Calculated properties

Ca2HfOS3 (space group Immm)
functional: PBEsol
mean atomic volume: 20.5 Å^3/atom

YLaSiSe (space group R3m)
functional: PBEsol
mean atomic volume: 26.0 Å^3/atom